Task: estimate the r²SCAN+U result for a neutral O vacancy in YCrTeO6 (P-31c) (O-rich).
Answer: change in total magnetic moment 0.0 μ_B

Task: estimate the DFT-r2SCAN result for a neutral vacant calcium site (VCa) in calcium pyroborate (P2$_1$/c) (in the calcium-rich limit, 4e position at fractional coordinates 0.21, 0.05, 0.29).
Answer: change in total magnetic moment 0.0 μ_B